[LDA] Fe₂BaSi₂ (101) surface (space group I4/mmm), d_slab = 3.8 Å: electron work function = 4.45 eV